Ba3MnSb2O6 [P-3m1], at 300 K / r2SCAN+U (remark: metallic, and in good metals electrons carry most of the heat; the lattice part leaves out scattering by electrons, so may be too high) / grain-interior phonon thermal conductivity parallel to a at 100 nm grain size 1.9 W/(m K) / lattice thermal conductivity κ_L of an individual 100 nm crystallite along the b axis 1.9 W/(m K) / grain-interior phonon thermal conductivity parallel to c at 100 nm grain size 1.6 W/(m K)
strontium zinc arsenide SrZn2As2 [P-3m1], for T = 300 K / r²SCAN / grain-interior phonon thermal conductivity parallel to a at 100 nm grain size 4.0 W/(m K) / lattice thermal conductivity κ_L of an individual 100 nm crystallite along the b axis 4.0 W/(m K) / grain-interior phonon thermal conductivity parallel to c at 100 nm grain size 2.0 W/(m K)
MnPS4 [C2/m], for T = 300 K / r2SCAN+rVV10 (remark: metallic, and in good metals electrons carry most of the heat; the lattice part leaves out scattering by electrons, so may be too high) / grain-interior phonon thermal conductivity parallel to a at 100 nm grain size 4.8 W/(m K) / lattice thermal conductivity κ_L of an individual 100 nm crystallite along the b axis 17 W/(m K) / grain-interior phonon thermal conductivity parallel to c at 100 nm grain size 21 W/(m K)
monoclinic Sr2CaWO6, for T = 600 K / r²SCAN / grain-interior phonon thermal conductivity parallel to a at 100 nm grain size 1.4 W/(m K) / lattice thermal conductivity κ_L of an individual 100 nm crystallite along the b axis 1.4 W/(m K) / grain-interior phonon thermal conductivity parallel to c at 100 nm grain size 1.5 W/(m K)
cesium lanthanum cerium sulfide Cs2La2CeS6 [C2/m], for T = 300 K / r2SCAN+rVV10 / grain-interior phonon thermal conductivity parallel to a at 100 nm grain size 2.2 W/(m K) / lattice thermal conductivity κ_L of an individual 100 nm crystallite along the b axis 2.0 W/(m K) / grain-interior phonon thermal conductivity parallel to c at 100 nm grain size 1.1 W/(m K)
strontium calcium cadmium phosphide SrCaCdP2 [Cmc2_1], for T = 600 K / r2SCAN+rVV10 / grain-interior phonon thermal conductivity parallel to a at 100 nm grain size 1.5 W/(m K) / lattice thermal conductivity κ_L of an individual 100 nm crystallite along the b axis 0.88 W/(m K) / grain-interior phonon thermal conductivity parallel to c at 100 nm grain size 0.91 W/(m K)
rubidium gold oxide Rb5Au3O2 [Pbam], for T = 300 K / r2SCAN+rVV10 / grain-interior phonon thermal conductivity parallel to a at 100 nm grain size 0.39 W/(m K) / lattice thermal conductivity κ_L of an individual 100 nm crystallite along the b axis 0.42 W/(m K) / grain-interior phonon thermal conductivity parallel to c at 100 nm grain size 0.48 W/(m K)
potassium manganese sulfide K2Mn3S4 [P2/c], for T = 300 K / r²SCAN / grain-interior phonon thermal conductivity parallel to a at 100 nm grain size 0.77 W/(m K) / lattice thermal conductivity κ_L of an individual 100 nm crystallite along the b axis 1.2 W/(m K) / grain-interior phonon thermal conductivity parallel to c at 100 nm grain size 1.2 W/(m K)
BiGeSbO6 [P-31c], for T = 300 K / r²SCAN / grain-interior phonon thermal conductivity parallel to a at 100 nm grain size 5.2 W/(m K) / lattice thermal conductivity κ_L of an individual 100 nm crystallite along the b axis 5.2 W/(m K) / grain-interior phonon thermal conductivity parallel to c at 100 nm grain size 3.6 W/(m K)
HoBi2O4Br [P4/mmm], for T = 300 K / r²SCAN / grain-interior phonon thermal conductivity parallel to a at 100 nm grain size 6.8 W/(m K) / lattice thermal conductivity κ_L of an individual 100 nm crystallite along the b axis 6.8 W/(m K) / grain-interior phonon thermal conductivity parallel to c at 100 nm grain size 0.83 W/(m K)
PtSeS [P2_1/m], for T = 600 K / r2SCAN+rVV10 / grain-interior phonon thermal conductivity parallel to a at 100 nm grain size 0.81 W/(m K) / lattice thermal conductivity κ_L of an individual 100 nm crystallite along the b axis 21 W/(m K) / grain-interior phonon thermal conductivity parallel to c at 100 nm grain size 19 W/(m K)
Ga2Se2S [Cc], for T = 600 K / r²SCAN / grain-interior phonon thermal conductivity parallel to a at 100 nm grain size 1.1 W/(m K) / lattice thermal conductivity κ_L of an individual 100 nm crystallite along the b axis 0.97 W/(m K) / grain-interior phonon thermal conductivity parallel to c at 100 nm grain size 1.6 W/(m K)
Ce3AgGeS7 [P6_3], for T = 600 K / r²SCAN / grain-interior phonon thermal conductivity parallel to a at 100 nm grain size 0.67 W/(m K) / lattice thermal conductivity κ_L of an individual 100 nm crystallite along the b axis 0.67 W/(m K) / grain-interior phonon thermal conductivity parallel to c at 100 nm grain size 1.2 W/(m K)
V2O3F [Amm2], for T = 300 K / r2SCAN+U / grain-interior phonon thermal conductivity parallel to a at 100 nm grain size 18 W/(m K) / lattice thermal conductivity κ_L of an individual 100 nm crystallite along the b axis 11 W/(m K) / grain-interior phonon thermal conductivity parallel to c at 100 nm grain size 6.2 W/(m K)
AgFe(CO3)2 [R-3], at 300 K / r2SCAN+U / grain-interior phonon thermal conductivity parallel to a at 100 nm grain size 3.4 W/(m K) / lattice thermal conductivity κ_L of an individual 100 nm crystallite along the b axis 3.4 W/(m K) / grain-interior phonon thermal conductivity parallel to c at 100 nm grain size 1.3 W/(m K)
AgPd2S3 [P-3m1], at 600 K / r²SCAN / grain-interior phonon thermal conductivity parallel to a at 100 nm grain size 1.0 W/(m K) / lattice thermal conductivity κ_L of an individual 100 nm crystallite along the b axis 1.0 W/(m K) / grain-interior phonon thermal conductivity parallel to c at 100 nm grain size 0.37 W/(m K)